r2SCAN predicts that the interface between CaZrO<sub>3</sub> and 4H-SiC (remark: a learned potential made the glass) has a mass density of the insulator of 4.05 g/cc and an optical permittivity of the dielectric of 3.63.

r2SCAN+rVV10 with HSE06 band edges predicts that the tetragonal Cu<sub>2</sub>WS<sub>4</sub>(001)/orthorhombic BeAl<sub>2</sub>O<sub>4</sub>(101) interface has a valence band step from the substrate to the film of 1.24 eV and a conduction band step from the substrate to the film of -4.87 eV.

r2SCAN predicts that BiGaGe7O18 (space group P42nm) has a mass per unit volume of 6.72 g/cc, a formation energy with respect to competing phases of 47 meV atom⁻¹ and a cohesive energy of 4.78 eV/atom.

r2SCAN with HSE06 band edges gives BeTe(110) covered by Pd (remark: this method failed a lab check: a barrier's change between two contacts on one III–V crystal; this method failed a lab check: a barrier's change between two nitrides or other such compounds on Si or Ge) a Schottky barrier to the conduction band of 1.90 eV and a Schottky barrier to the valence band of 0.508 eV.

r2SCAN+rVV10 gives cubic BeTe(110) with a rhombohedral CdCl<sub>2</sub>(0001) overlayer a work of separation of 0.149 J/m^2, a minimum distance across the interface d<sub>min</sub> of 3.62 Å and an interfacial dipole shift of 0.0235 eV.

r2SCAN+rVV10 predicts that Fm-3m LiCl(100) on Ia-3 Y2O3(110), fit 2 has a work of separation of 1.05 J/m^2, a minimum distance across the interface d<sub>min</sub> of 1.86 Å and an interfacial dipole shift of 1.65 eV.

r2SCAN+rVV10 predicts that Pbam Y4C5(010) on Pnma Ca2Si(001) (remark: this method failed a lab check: work of separation) has a work of separation of 1.45 J/m^2.

r2SCAN gives Ni<sub>7</sub>Ta<sub>8</sub>B<sub>6</sub> (space group P-6) an atomic volume of 12.2 A^3/atom.

r2SCAN+rVV10 gives cubic LaMg<sub>3</sub>(110) with a tetragonal RuO<sub>2</sub>(100) overlayer a work of separation of 4.54 J/m^2, a minimum distance across the interface d<sub>min</sub> of 1.93 Å and a contact potential difference (CPD) of 2.22 eV.

r2SCAN+rVV10 gives orthorhombic Ca<sub>2</sub>SnO<sub>4</sub>(101) with a cubic KBr(100) overlayer, fit 2 a work of separation of 0.449 J/m^2, a minimum distance across the interface d<sub>min</sub> of 2.55 Å and an interfacial dipole shift of -0.225 eV.

r2SCAN+rVV10 gives monoclinic TaON(111) with a monoclinic HfO<sub>2</sub>(111) overlayer, fit 3 a work of separation of 3.28 J/m^2, a minimum distance across the interface d<sub>min</sub> of 2.03 Å and an interfacial dipole shift of -0.276 eV.

r2SCAN+rVV10 with HSE06 band edges gives Fm-3m SrF2(111) on I4/mmm XeF2(110) a valence band step from the substrate to the film of -1.27 eV and a conduction band step from the substrate to the film of 3.92 eV.

r2SCAN+rVV10 predicts that monoclinic As<sub>2</sub>S<sub>3</sub>(010) with a trigonal SnS<sub>2</sub>(0001) overlayer has a work of separation of 0.220 J/m^2, a minimum distance across the interface d<sub>min</sub> of 3.24 Å and an interfacial dipole shift of 0.0163 eV.

HSE06 + SOC gives the In<sub>0.3125</sub>Ga<sub>0.6875</sub>As<sub>0.75</sub>Sb<sub>0.25</sub>/In<sub>0.375</sub>Al<sub>0.5625</sub>Ga<sub>0.0625</sub>As heterojunction on a (001) In<sub>0.25</sub>Al<sub>0.75</sub>As substrate a conduction band step from the first layer to the second layer of 0.430 eV, a valence band step from the second layer to the first layer of 0.657 eV, a computed energy gap of the first layer of 0.542 eV and a computed energy gap of the second layer of 1.63 eV.

a dielectric-dependent hybrid + SOC predicts that the KTaO<sub>3</sub>/BiGa<sub>x</sub>Sc<sub>1−x</sub>O<sub>3</sub> (x = 0.25) heterojunction on a (001) SrTiO<sub>3</sub> substrate has a valence band step from the second layer to the first layer of -1.14 eV, a computed energy gap of the first layer of 3.85 eV and a computed energy gap of the second layer of 3.51 eV.

r2SCAN+rVV10 predicts that trigonal MgI<sub>2</sub>(0001) with a hexagonal AuSn(10-11) overlayer (remark: this method failed a lab check: work of separation) has a work of separation of 0.304 J/m^2.